Calculated properties

compound	symmetry	case	method	remark	result
As2Se3	C2/m	Mg_i	HSE06	a further charge may be stable; a lower state may be missing; this method missed its lab check	highest stable charge q 2 e; lowest thermodynamically stable charge state 0.00 e
C-type Y2O3	-	H_O	DD-RSH-CAM	the carriers may be the host's own; a further charge may be stable; this method missed its lab check	highest stable charge q 1 e
Te-I	-	P_i	r2SCAN+rVV10 with HSE06 band edges	a lower state may be missing; a charge may not be stable; a further charge may be stable; this method missed its lab check	highest stable charge q 3 e
alpha-quartz GeO2	P3121	W on Ge's site	r2SCAN with HSE06 band edges	a further charge may be stable	highest stable charge q 2 e; lowest thermodynamically stable charge state 0.00 e
4H-SiC	P63mc	interstitial Ar	r2SCAN with HSE06 band edges	the carriers may be the host's own; a lower state may be missing	highest stable charge q 2 e; lowest thermodynamically stable charge state 0.00 e
cubic perovskite SrTiO3	-	Cu_i	DD-RSH-CAM	a further charge may be stable; a lower state may be missing; this method missed its lab check	highest stable charge q 3 e; lowest thermodynamically stable charge state 0.00 e
WO3	P2_1/c	Si_i	DD-RSH-CAM	a further charge may be stable; a lower state may be missing; this method missed its lab check	highest stable charge q 4 e; lowest thermodynamically stable charge state 0.00 e
ZrO2	Pca2_1	Cu_Zr	DD-RSH-CAM	the carriers may be the host's own; a charge may not be stable; a further charge may be stable; this method missed its lab check	highest stable charge q 4 e
ZnO	-	Ag_Zn	r2SCAN with HSE06 band edges	a further charge may be stable; this method missed its lab check	highest stable charge q 0.00 e; lowest thermodynamically stable charge state -1 e
zinc-blende Ge0.5Si0.5	F-43m	Cr_Ge	r2SCAN with HSE06 band edges	this method missed its lab check	highest stable charge q 0.00 e; lowest thermodynamically stable charge state -1 e
ZnSe	-	Cl_i	HSE06	a lower state may be missing; this method missed its lab check	highest stable charge q 1 e; lowest thermodynamically stable charge state -1 e
ordered Ga0.125Al0.875N	Cm	Fe_Ga, an ordered alloy	r2SCAN with HSE06 band edges	a charge may not be stable; this method missed its lab check	highest stable charge q 2 e
rutile TiO2	-	Cr_Ti	DD-RSH-CAM	a charge may not be stable; this method missed its lab check	highest stable charge q 2 e
C	Fd-3m	Cu_i	HSE06	a lower state may be missing; this method missed its lab check	highest stable charge q 1 e; lowest thermodynamically stable charge state -2 e
tetragonal perovskite BaTiO3	-	Ta_Ti	HSE06	the perfect host is probably unstable at 0 K; a further charge may be stable; this method missed its lab check	highest stable charge q 1 e; lowest thermodynamically stable charge state 0.00 e
ScAl7N8	Cm	Y on Sc's site, an ordered alloy	DD-RSH-CAM	-	highest stable charge q 2 e; lowest thermodynamically stable charge state 0.00 e
Al7BN8	Cm	C_N, an ordered alloy, on the 2a site with 1 B + 3 Al neighbours at a mean 1.83 Å	DD-RSH-CAM	a further charge may be stable; this method missed its lab check	highest stable charge q 3 e; lowest thermodynamically stable charge state -1 e
Si2CN4	Aea2	S_N, on the 8b site with 1 C neighbours at a mean 1.21 Å	HSE06	this method missed its lab check	highest stable charge q 1 e; lowest thermodynamically stable charge state -1 e
zinc-blende InAs	F-43m	C on In's site	HSE06	a further charge may be stable; this method missed its lab check	highest stable charge q 1 e; lowest thermodynamically stable charge state 0.00 e
AlAs	-	Zr_Al	DD-RSH-CAM	a further charge may be stable; this method missed its lab check	highest stable charge q 1 e; lowest thermodynamically stable charge state 0.00 e
diamond-cubic Ge	Fd-3m	vanadium (V, which isn't a vacancy) on Ge's site	DD-RSH-CAM	a further charge may be stable; this method missed its lab check	highest stable charge q 0.00 e; lowest thermodynamically stable charge state -1 e
BN	F-43m	O on N's site	HSE06	a lower state may be missing; a further charge may be stable; this method missed its lab check	highest stable charge q 1 e; lowest thermodynamically stable charge state -1 e
1T-HfS2	P-3m1	Zn_i	HSE06	a further charge may be stable; a lower state may be missing; this method missed its lab check	highest stable charge q 2 e; lowest thermodynamically stable charge state 0.00 e
hexagonal La2O3	P-3m1	Sr_La	HSE06	not checked against measurements	highest stable charge q 1 e; lowest thermodynamically stable charge state -1 e
zinc-blende AlP	F-43m	Sn_Al	r2SCAN with HSE06 band edges	a further charge may be stable; this method missed its lab check	highest stable charge q 1 e; lowest thermodynamically stable charge state 0.00 e
ordered Hf0.5Zr0.5O2	P2_1	Na_i, an ordered alloy	HSE06	the carriers may be the host's own; a lower state may be missing; a further charge may be stable; this method missed its lab check	highest stable charge q 1 e; lowest thermodynamically stable charge state 0.00 e
2H-MoS2	-	Na_i	HSE06	a lower state may be missing; this method missed its lab check	highest stable charge q 1 e; lowest thermodynamically stable charge state 0.00 e
InN	-	O_i	HSE06	a charge may not be stable; a lower state may be missing; a further charge may be stable; this method missed its lab check	highest stable charge q 2 e
wurtzite CdSe	P6_3mc	Ni_i	HSE06	a lower state may be missing; a charge may not be stable; a further charge may be stable; this method missed its lab check	highest stable charge q 2 e
monoclinic HfO2	P21/c	P on O's site, on the 4e site with 3 Hf + 1 O neighbours at a mean 2.19 Å	r2SCAN with HSE06 band edges	a further charge may be stable; this method missed its lab check	highest stable charge q 5 e; lowest thermodynamically stable charge state -1 e
cristobalite-like GeSe2	I-42d	As_Ge	DD-RSH-CAM	this method missed its lab check	highest stable charge q 1 e; lowest thermodynamically stable charge state -1 e
sinoite (Si2ON2)	-	Mg_i	DD-RSH-CAM	a lower state may be missing; the carriers may be the host's own; a further charge may be stable; this method missed its lab check	highest stable charge q 2 e; lowest thermodynamically stable charge state 0.00 e